Calculated properties

- HfCr<sub>3</sub>Ge<sub>2</sub> (P6<sub>3</sub>/mmc, #194): DFT (r2SCAN) reflectance at 450 nm 50 %, reflectance at 550 nm 54 %, reflectance at 633 nm 54 %, reflectance at 650 nm 54 %
- YTiAs2 (R-3m): DFT (r2SCAN) reflectance at 450 nm 43 %, reflectance at 550 nm 43 %, reflectance at 633 nm 39 %, reflectance at 650 nm 39 %
- Au<sub>10</sub>Zn<sub>6</sub>Ga (P-31m, #162): DFT (r2SCAN) reflectance at 450 nm 69 %, reflectance at 550 nm 74 %, reflectance at 633 nm 75 %, reflectance at 650 nm 76 %
- Ni<sub>4</sub>CuGe (C2/m, #12): DFT (r2SCAN) reflectance at 450 nm 52 %, reflectance at 550 nm 56 %, reflectance at 633 nm 61 %, reflectance at 650 nm 62 %
- NiRuSi (Pnma, #62): DFT (r2SCAN) reflectance at 450 nm 47 %, reflectance at 550 nm 52 %, reflectance at 633 nm 49 %, reflectance at 650 nm 49 %
- Zr<sub>2</sub>Pt<sub>9</sub>Ge (P4/mmm, #123): DFT (r2SCAN) reflectance at 450 nm 60 %, reflectance at 550 nm 57 %, reflectance at 633 nm 59 %, reflectance at 650 nm 59 %
- CoPt (C2/m): DFT (r2SCAN) reflectance at 450 nm 61 %, reflectance at 550 nm 66 %, reflectance at 633 nm 68 %, reflectance at 650 nm 68 %
- Sc<sub>4</sub>Ge<sub>2</sub>O (I4/mmm, #139): DFT (r2SCAN) reflectance at 450 nm 41 %, reflectance at 550 nm 46 %, reflectance at 633 nm 42 %, reflectance at 650 nm 42 %
- Sc5Pd6Ag (Immm): DFT (r2SCAN) reflectance at 450 nm 31 %, reflectance at 550 nm 37 %, reflectance at 633 nm 52 %, reflectance at 650 nm 57 %
- MgIrIn (Pmmm): DFT (r2SCAN) reflectance at 450 nm 28 %, reflectance at 550 nm 36 %, reflectance at 633 nm 41 %, reflectance at 650 nm 42 %
- Y<sub>2</sub>IrAs (Amm2, #38): DFT (r2SCAN) reflectance at 450 nm 49 %, reflectance at 550 nm 50 %, reflectance at 633 nm 42 %, reflectance at 650 nm 40 %
- Mn<sub>2</sub>Co<sub>2</sub>NiPtAl<sub>2</sub> (P-4m2, #115): DFT (r2SCAN) reflectance at 450 nm 43 %, reflectance at 550 nm 50 %, reflectance at 633 nm 46 %, reflectance at 650 nm 44 %
- YIr<sub>2</sub>PdB (P4/mmm, #123): DFT (r2SCAN) reflectance at 450 nm 50 %, reflectance at 550 nm 53 %, reflectance at 633 nm 51 %, reflectance at 650 nm 50 %
- SrY<sub>2</sub>InO (P4/mmm, #123): DFT (r2SCAN) reflectance at 450 nm 45 %, reflectance at 550 nm 56 %, reflectance at 633 nm 58 %, reflectance at 650 nm 58 %
- cementite-type nickel carbide: DFT (r2SCAN) reflectance at 450 nm 49 %, reflectance at 550 nm 54 %, reflectance at 633 nm 60 %, reflectance at 650 nm 61 %
- Ca<sub>4</sub>AuGe<sub>3</sub> (Pmm2, #25): DFT (r2SCAN) reflectance at 450 nm 43 %, reflectance at 550 nm 44 %, reflectance at 633 nm 43 %, reflectance at 650 nm 42 %